Relaxed structures from a DFT study of As on N's site next to P on N's site in GaN (P63mc)

They can include metastable forms, forms that only their symmetry keeps from distorting, and reference structures, such as a clean host or a free molecule. Many lattices were held, and may come from another functional. Learned potentials proposed many of the starting structures, and made any amorphous part.

A supercell with the defect (1 As, 36 Ga, 34 N and 1 P atoms, charge +1, net moment 1 μB), relaxed in r2SCAN:
72
Lattice="-7.9599 2.7574 5.1846 7.9599 -2.7574 5.1846 4.7759 8.2721 5.1846" pbc="T T T"
N 0.008 1.837 1.971
Ga -1.567 0.905 2.6
Ga 1.599 0.907 2.583
N 6.417 -1.801 4.541
N -1.612 0.974 4.542
N 4.82 0.975 4.55
N 1.612 1.085 4.539
N -3.214 3.687 4.538
N 0.012 3.676 4.543
N 3.188 3.69 4.536
Ga -3.204 1.877 5.13
Ga 4.776 4.579 5.12
Ga 3.13 7.375 5.11
Ga -0.021 1.882 5.192
Ga 3.242 1.901 5.192
Ga 6.409 1.862 5.205
Ga -1.592 4.491 5.197
Ga 1.609 4.552 5.202
Ga 4.962 -0.791 5.28
Ga 1.649 -0.536 5.478
N 6.375 7.416 6.942
N 3.134 7.383 7.044
N 3.197 1.85 7.134
N 6.377 1.83 7.142
N -3.156 1.864 7.065
N -0.001 1.852 7.137
N -1.587 4.568 7.141
N 4.783 4.551 7.052
N 7.942 4.555 7.066
N 4.809 -0.899 7.191
N -4.769 4.586 7.156
N 1.607 4.585 7.152
N -0.003 7.3 7.199
Ga 4.785 6.45 7.391
Ga 7.943 6.446 7.466
Ga 4.781 0.947 7.793
Ga 7.963 0.917 7.784
Ga -1.598 0.967 7.79
Ga 1.597 1.022 7.839
Ga -3.18 3.669 7.784
Ga 0.01 3.685 7.795
Ga 3.208 3.686 7.782
Ga 6.361 3.669 7.77
Ga 9.501 3.657 7.792
Ga -4.804 6.415 7.797
Ga -1.592 6.386 7.809
Ga 1.624 6.419 7.781
Ga 0.032 9.166 7.766
N 1.588 0.967 9.737
N 6.367 3.52 9.726
N 3.162 3.618 9.734
N 9.546 3.606 9.726
N 0.017 3.689 9.741
N -1.599 6.419 9.722
N 1.574 6.426 9.726
As 4.844 6.422 9.67
P 7.907 6.416 9.689
N -3.218 9.19 9.711
N 0.009 9.172 9.709
Ga -1.602 10.139 10.207
Ga -0.035 7.327 10.319
Ga 3.17 1.809 10.401
Ga 0.033 1.864 10.401
Ga 1.612 4.591 10.38
Ga 4.791 4.306 10.483
Ga 7.935 4.341 10.469
Ga 2.966 7.504 10.494
N 1.592 4.589 12.321
N 4.774 4.544 12.393
N 3.128 7.382 12.401
N 6.37 7.414 12.512
Ga 4.739 6.418 12.948

A supercell with the defect (1 As, 36 Ga, 34 N and 1 P atoms, charge +1, net moment 1 μB), relaxed in HSE06:
72
Lattice="-7.9599 2.7574 5.1846 7.9599 -2.7574 5.1846 4.7759 8.2721 5.1846" pbc="T T T"
N 0.007 1.838 1.971
Ga -1.568 0.906 2.598
Ga 1.598 0.909 2.581
N 6.41 -1.799 4.542
N -1.61 0.972 4.543
N 1.613 1.088 4.542
N -3.214 3.683 4.539
N 0.012 3.676 4.544
N 3.189 3.692 4.536
N 4.818 0.974 4.551
Ga -3.201 1.875 5.129
Ga 4.777 4.578 5.118
Ga 3.128 7.377 5.11
Ga -0.02 1.884 5.191
Ga 3.242 1.905 5.192
Ga 6.407 1.861 5.204
Ga -1.593 4.488 5.196
Ga 1.61 4.553 5.2
Ga 4.955 -0.792 5.279
Ga 1.648 -0.518 5.493
N 6.375 7.418 6.938
N 3.136 7.382 7.045
N 6.376 1.83 7.142
N -3.158 1.862 7.065
N -0.001 1.852 7.138
N 3.197 1.85 7.135
N -1.588 4.567 7.142
N 4.783 4.553 7.052
N 7.943 4.556 7.065
N 4.807 -0.901 7.188
N -4.769 4.586 7.156
N 1.607 4.586 7.152
N -0.003 7.299 7.201
Ga 4.787 6.452 7.377
Ga 7.94 6.446 7.453
Ga 4.781 0.945 7.792
Ga 7.962 0.918 7.784
Ga -1.6 0.966 7.79
Ga 1.596 1.026 7.845
Ga -3.182 3.669 7.783
Ga 0.009 3.686 7.795
Ga 3.209 3.687 7.782
Ga 6.361 3.67 7.77
Ga 9.502 3.659 7.791
Ga -4.803 6.415 7.797
Ga -1.592 6.385 7.81
Ga 1.626 6.419 7.782
Ga 0.032 9.166 7.766
N 1.587 0.969 9.739
N 6.366 3.514 9.729
N 3.164 3.618 9.736
N 9.545 3.609 9.727
N 0.017 3.69 9.742
N -1.597 6.419 9.723
N 1.581 6.428 9.728
As 4.867 6.416 9.663
P 7.882 6.409 9.684
N -3.218 9.192 9.712
N 0.01 9.171 9.711
Ga -1.602 10.141 10.204
Ga -0.032 7.324 10.317
Ga 3.169 1.808 10.399
Ga 0.029 1.865 10.4
Ga 1.614 4.591 10.381
Ga 4.792 4.298 10.486
Ga 7.932 4.332 10.472
Ga 2.972 7.503 10.493
N 1.593 4.59 12.323
N 4.775 4.544 12.393
N 3.13 7.381 12.398
N 6.37 7.417 12.517
Ga 4.739 6.418 12.948

A supercell with the defect (1 As, 36 Ga, 34 N and 1 P atoms, charge +1, net moment 1 μB), relaxed in PBEsol:
72
Lattice="-7.9599 2.7574 5.1846 7.9599 -2.7574 5.1846 4.7759 8.2721 5.1846" pbc="T T T"
N 0.008 1.837 1.972
Ga -1.566 0.904 2.6
Ga 1.599 0.906 2.584
N 6.418 -1.801 4.54
N -1.612 0.974 4.542
N 4.819 0.975 4.55
N 1.613 1.088 4.538
N -3.214 3.687 4.538
N 0.012 3.675 4.543
N 3.188 3.69 4.536
Ga -3.204 1.876 5.129
Ga 4.775 4.579 5.119
Ga 3.128 7.375 5.109
Ga -0.021 1.881 5.192
Ga 3.242 1.902 5.193
Ga 6.408 1.862 5.206
Ga -1.592 4.489 5.197
Ga 1.609 4.551 5.203
Ga 4.964 -0.792 5.28
Ga 1.652 -0.529 5.485
N 6.375 7.417 6.938
N 3.133 7.383 7.043
N 6.377 1.831 7.143
N -3.157 1.864 7.064
N -0.002 1.852 7.137
N 3.198 1.851 7.134
N -1.587 4.567 7.141
N 4.782 4.551 7.052
N 7.941 4.556 7.066
N 4.81 -0.9 7.19
N -4.769 4.585 7.156
N 1.607 4.585 7.153
N -0.003 7.299 7.2
Ga 4.785 6.451 7.385
Ga 7.941 6.446 7.463
Ga 4.781 0.947 7.793
Ga 7.963 0.918 7.785
Ga -1.599 0.966 7.789
Ga 1.597 1.024 7.84
Ga -3.181 3.669 7.785
Ga 0.009 3.685 7.796
Ga 3.209 3.688 7.783
Ga 6.361 3.672 7.772
Ga 9.501 3.658 7.793
Ga -4.804 6.414 7.797
Ga -1.592 6.385 7.809
Ga 1.625 6.418 7.782
Ga 0.033 9.165 7.763
N 1.588 0.969 9.738
N 6.367 3.518 9.727
N 3.162 3.619 9.735
N 9.546 3.605 9.726
N 0.017 3.689 9.742
N -1.599 6.419 9.722
N 1.572 6.425 9.726
As 4.851 6.423 9.668
P 7.903 6.415 9.688
N -3.219 9.191 9.708
N 0.009 9.171 9.707
Ga -1.602 10.14 10.203
Ga -0.035 7.327 10.319
Ga 3.17 1.809 10.401
Ga 0.033 1.865 10.402
Ga 1.613 4.591 10.382
Ga 4.792 4.303 10.486
Ga 7.934 4.338 10.47
Ga 2.966 7.501 10.492
N 1.592 4.589 12.322
N 4.774 4.543 12.393
N 3.127 7.382 12.4
N 6.371 7.415 12.517
Ga 4.738 6.418 12.944

A supercell with the defect (1 As, 36 Ga, 34 N and 1 P atoms, charge +1, net moment 1 μB), relaxed in RPBE:
72
Lattice="-7.9599 2.7574 5.1846 7.9599 -2.7574 5.1846 4.7759 8.2721 5.1846" pbc="T T T"
N 0.009 1.836 1.974
Ga -1.566 0.903 2.6
Ga 1.598 0.902 2.585
N 6.415 -1.801 4.539
N -1.61 0.972 4.541
N 4.818 0.973 4.549
N 1.614 1.092 4.536
N -3.216 3.686 4.538
N 0.013 3.677 4.543
N 3.188 3.693 4.536
Ga -3.205 1.874 5.129
Ga 4.777 4.581 5.117
Ga 3.126 7.377 5.106
Ga -0.022 1.881 5.191
Ga 3.245 1.904 5.192
Ga 6.408 1.86 5.208
Ga -1.593 4.486 5.198
Ga 1.608 4.552 5.205
Ga 4.953 -0.798 5.276
Ga 1.655 -0.521 5.494
N 6.377 7.419 6.935
N 3.131 7.383 7.042
N 6.376 1.831 7.144
N -3.156 1.862 7.066
N -0.003 1.852 7.136
N 3.198 1.851 7.134
N -1.588 4.566 7.141
N 4.783 4.551 7.052
N 7.942 4.555 7.067
N 4.808 -0.901 7.189
N -4.769 4.585 7.158
N 1.607 4.584 7.154
N -0.003 7.298 7.201
Ga 4.785 6.453 7.379
Ga 7.94 6.446 7.464
Ga 4.781 0.946 7.792
Ga 7.963 0.918 7.785
Ga -1.6 0.966 7.789
Ga 1.597 1.03 7.843
Ga -3.182 3.667 7.786
Ga 0.009 3.685 7.797
Ga 3.21 3.689 7.784
Ga 6.36 3.674 7.774
Ga 9.5 3.658 7.793
Ga -4.806 6.414 7.797
Ga -1.592 6.384 7.809
Ga 1.627 6.417 7.783
Ga 0.035 9.163 7.759
N 1.586 0.972 9.741
N 6.367 3.517 9.725
N 3.162 3.62 9.734
N 9.544 3.607 9.726
N 0.017 3.689 9.742
N -1.599 6.417 9.723
N 1.577 6.423 9.726
As 4.864 6.425 9.663
P 7.89 6.414 9.687
N -3.221 9.191 9.708
N 0.011 9.168 9.707
Ga -1.601 10.139 10.195
Ga -0.032 7.325 10.318
Ga 3.17 1.81 10.404
Ga 0.03 1.866 10.405
Ga 1.614 4.591 10.381
Ga 4.792 4.306 10.485
Ga 7.932 4.341 10.47
Ga 2.974 7.498 10.492
N 1.592 4.59 12.322
N 4.774 4.544 12.394
N 3.128 7.38 12.401
N 6.371 7.415 12.527
Ga 4.737 6.417 12.94
